First-principles data

| formula | symmetry | theory | calculated direct gap Eg^dir [eV] |
|---|---|---|---|
| rubidium osmium oxide RbOsO₄ | I4₁/a | r²SCAN | 0.66 |